Calculated properties

CoCu2Ag3In6 (P2/m, #10) | DFT (PBE) | mean distance between the silver site and the 10 closest atoms: 2.824 Å